DFT results

compound & symmetry & system & experiment & theory & remark & result \\
\hline
PtNiSi2 & Pmn21 & (100) surface, 7.0 Å film & - & PBE & - & specific surface energy 1.6 J/m^2 \\
MgZnO2 (11-20) surface & R-3m & 4.6 Å slab & - & PBE & - & specific surface energy 1.8 J/m^2 \\
NbO2 (niobium dioxide) & Fddd & - & - & r2SCAN & - & mean density of states in a window of roughly ±0.4 eV centred on EF 0.234 states/eV per atom \\
Ni & Fm-3m & (111) surface, 8.1 Å film & Ni (Fm-3m): mean surface energy 2.28 J/m² (solid-vapor surface) & WC & - & specific surface energy 2.3 J/m^2 \\
NbWO4 (1 0 0) surface & I-4m2 & 8.0 Å slab & - & optB86b-vdW & - & mean density of states in a window of roughly ±0.2 eV centred on EF 0.256 states/eV per atom \\
AgCuS (silver copper sulfide) & Cmcm & (1 0 0) surface plane, 5.8 Å slab & - & LDA & - & conduction band minimum below the vacuum level 4.1 eV \\
NiSi (nickel monosilicide) & Pmmn & neutral nickel-site vacancy, periodic cell with 32 atoms & - & r2SCAN+rVV10 & - & mean density of states in a window of roughly ±0.4 eV centred on EF 0.282 states/eV per atom \\
Cu2O & Pn-3m & F substituting for O, 1 in 8 & - & PBE & - & unit-cell parameter a 4.345 Å; mean dopant–neighbour distance over the 4 closest atoms 2.043 Å; lattice volume change on a per-atom basis 3.266 % \\
RuFe2Ni (1 1 0) surface & P4/mmm & 4.2 Å slab & - & PBEsol & - & specific surface energy 2.4 J/m^2 \\
CoCu2 & P-3m1 & - & - & PBEsol & - & average volume per atom 11 Å³ per atom \\
LiNiSSe & P3m1 & - & - & PBEsol & - & average volume per atom 15 Å³ per atom \\
V2Si3C5 & P3m1 & neutral C-on-Si antisite (site 3 of 3), 40-atom cell & - & optB86b-vdW & doubtful & total magnetization of the cell 0.882 μB \\
PtPdGeSi & P21/m & Bi substituting for Ge, 1 in 8 & - & PBE & - & mean density of states in a window of roughly ±0.4 eV centred on EF 0.291 states/eV per atom \\
B1 indium nitride (0 0 1) surface & - & 7.0 Å slab & - & PBEsol & - & ⟨dNN⟩ 2.302 Å; geometric slab thickness excluding atomic radii 4.613 Å; shortest nearest-neighbor distance 2.298 Å \\
TiCo2Be & Fm-3m & (110) surface, 3.9 Å film & - & r2SCAN & doubtful: it includes the strain energy of another functional's geometry & specific surface energy 2.6 J/m^2 \\
TiSiGe (1 1 0) surface & F222 & 8.4 Å slab & - & PBE & - & vacuum work function 3.8 eV \\